Simulation summary

Within DD-RSH-CAM, Ca_In in IGZO (space group No. 160) (remark: further charges may be stable) is found to have a transition level ε(+/0) measured from the VBM of 1.06 eV, a transition level ε(+/0) measured down from the CBM of 3.41 eV, a transition level ε(0/-) measured from the VBM of 1.60 eV and a transition level ε(0/-) measured down from the CBM of 2.87 eV.